Computed values

[DFT-PBE] BaLa3Sb3S (space group P-6m2): cell parameter a = 5.515 angstrom, unit-cell parameter c = 12.18 angstrom, ρ = 4.926 g cm⁻³, mean distance to the closest neighbouring atom = 3.060 angstrom, shortest S–neighbor distance in the first coordination shell = 2.851 angstrom, longest S–neighbour distance in the first coordination sphere = 3.184 angstrom
[PBE+U] LiCo3Pt4O12 (space group Im-3): cell parameter a = 7.563 angstrom
[DFT-r2SCAN] NbMoN2 (space group P-3m1), under 5 GPa: cell parameter a = 2.874 angstrom, unit-cell parameter c = 5.733 angstrom, ρ = 8.781 g cm⁻³, mean distance to the closest neighbouring atom = 2.184 angstrom, shortest Nb–neighbor distance in the first coordination shell = 2.210 angstrom, longest Nb–neighbour distance in the first coordination sphere = 2.210 angstrom
[DFT-PBE] ordered InP0.875Sb0.125 (space group Cm): cell parameter a = 28.02 angstrom, length of lattice vector b = 4.271 angstrom, unit-cell parameter c = 7.403 angstrom, ρ = 4.730 g cm⁻³, mean distance to the closest neighbouring atom = 2.592 angstrom, angle β between the conventional lattice vectors a and c = 95.05 °